First-principles data

Formula	System	Theory	Remark	Result
subsurface interstitial O under the Ir(111) surface	the most weakly bound atom of an adsorbed layer of 15.5 O atoms/nm² (9 per cell), with the others left on the surface, most stable site up to 2.15 Å deep	rev-vdW-DF2	metastable, as a structure with a displaced host atom lies lower	vertical offset of O above the highest atoms of the clean substrate -0.53 angstrom; shortest d(O–Ir) 1.94 angstrom; r(O···O) to the closest other O in the layer 2.56 angstrom; atoms-in-molecules (AIM) charge of oxygen -0.88 e
the transition state for diffusion of O into the Mo/Si-terminated tetragonal MoSi2(110) surface	1.9 O atoms/nm², between its most stable site on the surface and that up to 2.15 Å deep	rev-vdW-DF2	-	vertical offset of O above the highest atoms of the clean substrate -0.12 angstrom; shortest d(O–Si) 1.74 angstrom; atoms-in-molecules (AIM) charge of oxygen -1.31 e
subsurface interstitial O under the Ru(10-11) surface	1.5 O atoms/nm², most stable site 2.15 to 4.3 Å deep	rev-vdW-DF2	-	vertical offset of O above the highest atoms of the clean substrate -3.49 angstrom; shortest d(O–Ru) 1.89 angstrom; atoms-in-molecules (AIM) charge of oxygen -0.92 e